Simulation summary

Compound & Symmetry & Case & Functional & Remark & Calculated band gap [eV] \\
\hline
GaNbO4 (gallium orthoniobate) & I-4, #82 & +2% uniaxial deformation along [110] & evGW0@PBEsol & - & 7.32 \\
In2GaTeSe2 & P3m1, #156 & +0.8% uniaxial deformation along [11-20] & LDA & doubtful: the k-points may have missed a band edge, or a crossing of bands & 0.16 \\